First-principles data

Crystal & Symmetry & Theory & Result \\
\hline
SrPt$_6$Ga$_4$ & P$\bar{6}$m2 & r²SCAN & Fermi-level DOS including spin-orbit effects 0.35 per eV per atom \\
Rb2Hg2PuTe4 & C2/m & r²SCAN+rVV10 & Fermi-level DOS including spin-orbit effects 0.41 per eV per atom \\
CsNpTiTe$_5$ & Pmma & r²SCAN+rVV10 & Fermi-level DOS including spin-orbit effects 0.34 per eV per atom \\
Ca$_3$Ir$_2$Si$_4$ & C2/m & r²SCAN & Fermi-level DOS including spin-orbit effects 0.43 per eV per atom; cohesive energy E$_c$ including the spin-orbit interaction 4.94 eV/atom \\
Cu3SnBr2F6 & C2/m & r²SCAN+U & Fermi-level DOS including spin-orbit effects 0.19 per eV per atom \\
Mg$_2$WRh$_5$B$_2$ & P4/mbm & r²SCAN & Fermi-level DOS including spin-orbit effects 0.33 per eV per atom; cohesive energy E$_c$ including the spin-orbit interaction 5.44 eV/atom \\
Na$_5$AmO$_4$ & Immm & r²SCAN & Fermi-level DOS including spin-orbit effects 0.05 per eV per atom \\
Pd7Pt4Ag & P-3m1 & r²SCAN & Fermi-level DOS including spin-orbit effects 1.48 per eV per atom \\
SrPt3Ga2 & P6/mmm & r²SCAN & Fermi-level DOS including spin-orbit effects 0.20 per eV per atom \\
Ta$_4$CoRh & P4/mcc & r²SCAN & Fermi-level DOS including spin-orbit effects 0.71 per eV per atom; cohesive energy E$_c$ including the spin-orbit interaction 6.92 eV/atom \\
Pd$_4$Pt$_5$Al$_4$ & I4/m & r²SCAN & Fermi-level DOS including spin-orbit effects 0.34 per eV per atom \\
YbCu$_2$ & Imma & r²SCAN & Fermi-level DOS including spin-orbit effects 1.22 per eV per atom \\